DFT-HSE06 run on Pb8SSe6Te (Cmmm), neutral Pb vacancy (next to 1 S and 5 Se), 32-atom cell, from the pure elements (remark: doubtful: it includes the strain energy of another functional's geometry) finished: E_form = 2.79 eV
DFT-PBEsol run on RuZnSn4 (I4/mcm), neutral Zn-on-Sn antisite, 24-atom cell, from the pure elements (remark: doubtful) finished: E_form = 0.12 eV
DFT (LDA) run on CaPdIn4 (P21/m), neutral Pd vacancy, 24-atom cell, from the pure elements (remark: doubtful: it includes the strain energy of another functional's geometry) finished: E_form = 1.74 eV
vdW-DF-cx run on Rb2FeSe2O6 (R-3m), neutral Se vacancy, 44-atom cell, from the pure elements (remark: doubtful: it includes the strain energy of another functional's geometry) finished: E_form = -0.26 eV
optB88-vdW run on B1 Ni6 Si2 (P31m), B_Ni^{×} center (12-fold site), 27 atoms per supercell, pure elements as reference (remark: doubtful: it includes the strain energy of another functional's geometry) finished: E_form = 1.48 eV
MACE-MPA-0 (machine-learned potential) run on Fe1 Ge2 Ti6 (P-62m), V_Ti^{×} center (13-fold site), 27 atoms per supercell, pure elements as reference (remark: doubtful: it relaxed to a cell whose proportions differ from the given one's by over 8%) finished: E_form = 2.66 eV
BLYP run on Al12 Co1 Mn1 (Amm2), V_Al^{×} center (next to 10 Al and 1 Co), 28 atoms per supercell, pure elements as reference (remark: doubtful: it includes the strain energy of another functional's geometry) finished: E_form = -0.61 eV
r2SCAN+rVV10 run on Co2 Zn1 Zr1 (P4/mmm), Zr_Zn^{×} center, 32 atoms per supercell, pure elements as reference (remark: doubtful: it includes the strain energy of another functional's geometry) finished: E_form = 0.25 eV
r2SCAN+D3(BJ) run on Au4 Ba2 Mg1 Zn3 (P-4m2), V_Au^{×} center (site 3 of 3), 30 atoms per supercell, pure elements as reference finished: E_form = 1.85 eV
DFT-PBEsol run on Al1 Cr3 Se8 Zn2 (R-3m), Zn_Cr^{×} center, 28 atoms per supercell, pure elements as reference finished: E_form = 0.80 eV
DFT-PBEsol run on ordered InTe0.5Se0.5 (R-3m), Se_Te^{×} center, 28 atoms per supercell, pure elements as reference finished: E_form = -0.28 eV
DFT-r2SCAN run on Hf2VS4Te2, neutral V-on-Te antisite in a sheet, 27-atom cell, from the pure elements finished: E_form = 2.50 eV
r2SCAN+SOC run on Al6AsSb5 (Pmm2), neutral Sb vacancy (site 2 of 3), 48-atom cell, from the pure elements (remark: doubtful: it includes the strain energy of another functional's geometry) finished: E_form = 3.88 eV
DFT-HSE06 run on Al12 Mo1 (Im-3), Al_Mo^{×} center, supercell of 52 atoms, under molybdenum-rich conditions (remark: doubtful: it includes the strain energy of another functional's geometry) finished: E_form = 2.56 eV
SOGGA run on Al4 Cu1 La2 Pd3 (P-4m2), Al_Pd^{×} center (4-fold site), 30 atoms per supercell, pure elements as reference (remark: doubtful: it includes the strain energy of another functional's geometry) finished: E_form = 0.77 eV
DFT-HSE06 run on Zn4SSe3 (P-43m), neutral Zn interstitial, 32-atom cell, from the pure elements (remark: doubtful: it includes the strain energy of another functional's geometry) finished: E_form = 3.63 eV
DFT-HSE06 run on Sc2Ga2GeO8 (C2/m), neutral Sc vacancy, 26-atom cell, from the pure elements finished: E_form = 13.16 eV
DFT-PBEsol run on Fe1 Pd7 (Fm-3m), Pd_Fe^{×} center, supercell of 32 atoms, under iron-rich conditions finished: E_form = 0.20 eV
DFT-HSE06 run on Bi2 Ni1 Ti6 (P31m), Ni_i^{×} center, 27 atoms per supercell, pure elements as reference (remark: doubtful: it includes the strain energy of another functional's geometry) finished: E_form = 0.01 eV
DFT-PBEsol run on N2 Sc1 Y1 (P2/m), Y_Sc^{×} center (site 2 of 2), 24 atoms per supercell, pure elements as reference finished: E_form = 0.63 eV
r2SCAN+SOC run on Au1 Ga1 O1 Y4 (P21/m), Au_Ga^{×} center, 28 atoms per supercell, pure elements as reference (remark: doubtful: it includes the strain energy of another functional's geometry) finished: E_form = -0.46 eV
DFT-HSE06 run on Al4 C6 Hf1 Zr2 (R-3m), Al_Hf^{×} center, 52 atoms per supercell, pure elements as reference (remark: doubtful: it includes the strain energy of another functional's geometry) finished: E_form = 4.43 eV
DFT-r2SCAN run on Au1 Na1 O8 S2 (P21/c), V_O^{×} center (site 2 of 4), 48 atoms per supercell, pure elements as reference finished: E_form = 1.60 eV
r2SCAN+rVV10 run on Fe8 Ga1 Hf3 (Cm), V_Fe^{×} center (site 3 of 4), 36 atoms per supercell, pure elements as reference (remark: doubtful: it includes the strain energy of another functional's geometry) finished: E_form = 2.89 eV
DFT-PBEsol run on Ag1 Al6 Ni1 Ti4 (Imm2), O_i^{×} center, 24 atoms per supercell, pure elements as reference finished: E_form = -2.80 eV
GAM run on C4 O3 Zr8 (C2/m), V_Zr^{×} center (next to 3 C and 2 O), 30 atoms per supercell, pure elements as reference (remark: doubtful: it includes the strain energy of another functional's geometry) finished: E_form = 3.38 eV
DFT-PBEsol run on Ag1 Au1 Hf1 (P4/nmm), V_Ag^{×} center, 24 atoms per supercell, pure elements as reference finished: E_form = 0.93 eV
MACE-MPA-0 (machine-learned potential) run on Fe2 Lu1 Si2 (I4/mmm), V_Fe^{×} center, 25 atoms per supercell, pure elements as reference finished: E_form = 1.41 eV
DFT-PBEsol run on MnFe3Ni4 (P2/m), neutral Mn vacancy, 32-atom cell, from the pure elements finished: E_form = 1.63 eV
r2SCAN+rVV10 run on B2 Ca1 Co3 (P6/mmm), V_B^{×} center, 36 atoms per supercell, pure elements as reference finished: E_form = 2.30 eV
optPBE-vdW run on Ba2 Cu1 O6 W1 (I4/mmm), V_Ba^{×} center, 30 atoms per supercell, pure elements as reference (remark: doubtful: it includes the strain energy of another functional's geometry) finished: E_form = 8.32 eV
DFT-HSE06 run on Ga3 Ge2 Pt1 Sc2 Y1 (Amm2), H_i^{×} center, 36 atoms per supercell, pure elements as reference (remark: doubtful: it includes the strain energy of another functional's geometry) finished: E_form = 0.42 eV